Calculated properties

crystal & system & method & WBI_min(Mo–O_carboxyl) & largest Wiberg bond index between Mo and a carboxyl O of the ligand & minimum Mo=O Wiberg bond order & highest Mo–oxo Wiberg bond order & Mo–O(H2O) WBI \\
\hline
aqueous [MoO$_2$(C$_3$H$_2$O$_4$)(C$_3$H$_3$O$_4$)(H$_2$O)]⁻ ion & distorted octahedral, singlet, ligand bound by 3 carboxyl O, protonated at carboxyl O; ligand, in any protonation state: malonate & ωB97M-V/SMD//B3LYP-D4 with no outer waters & 0.38 & 0.57 & 1.75 & 1.80 & 0.17 \\